Formula; Space group; Functional; Calculated energy gap [eV]; measured
Mg2NF; P-3m1; DFT (r2SCAN); 2.71; -
Al₂GeSb₂; Pmn2₁; r2SCAN+rVV10; 0.00; -
ZrTiGe2N5; P21/m; DFT (r2SCAN); 0.00; -
CrCoGa₄; P4/mmm; DFT (r2SCAN); 0.00; -
NiAl₂O₃(O₂); C2/c; r2SCAN+U; 3.15; -
CoInGaO₄; R3m; r2SCAN+U; 1.22; -
Sc₄C₃; I-43d; hybrid DFT (HSE06); 1.01; -
Cu₂FeGaS₄; I-42m; HSEsol; 1.30; -
TlRuO₃; R-3; hybrid DFT (HSE06); 2.03; -
Mg₂FeGaMo₂O₈; Pmma; r2SCAN+U; 1.91; -
CsZnBi; Cmcm; hybrid DFT (HSE06); 0.92; -
ScAl₃₅N₃₆; P3m1; GW (G0W0@r2SCAN); 6.28; -
MgRu₂O₈; P1; hybrid DFT (HSE06); 0.58; -
Fe₂OCl₄; Cmc2₁; r2SCAN+U+rVV10; 2.21; -
ZnWO3; C2/m; r2SCAN+U; 1.64; -
Ge₂Se₅; C2; r2SCAN+rVV10; 1.19; -
SrBiCoSbO₆; Pbca; r2SCAN+U; 3.19; -
YTi2O5; Pmn21; r2SCAN+U; 0.90; -
NiAs-type MnSe; P63/mmc; hybrid DFT (HSE06); 2.11; MnSe (NaCl type, Fm-3m): band gap = 2.5 eV
LiMn₂Ge; Fm-3m; DFT (r2SCAN); 0.00; -
Zn3HfO5; Pbcm; DFT (r2SCAN); 2.09; -
InBS₃; Cm; r2SCAN+rVV10; 2.00; -
BaLaCu₂O₄; Cmmm; hybrid DFT (HSE06); 2.99; -
ZnInPTe; Pmn2₁; r2SCANh; 1.74; -
IrBeAl; I4mm; DFT (r2SCAN); 0.00; -
Cs₂HgSnO₄; I-4; GW (G0W0@HSE06); 3.44; -
Ba₂MoN₂; Cmcm; DFT (r2SCAN); 0.00; -
NiPd₂F₆; Pbca; r2SCAN+U+rVV10; 1.50; -
SrSnC; P6₃/mmc; DFT (r2SCAN); 0.46; -
SrAg₅Bi₃; Cmcm; DFT (r2SCAN); 0.00; -
Fe₂SiO₄; Fddd; hybrid DFT (HSE06); 2.39; -
ReSi2O6; P-31m; hybrid DFT (HSE06); 2.82; -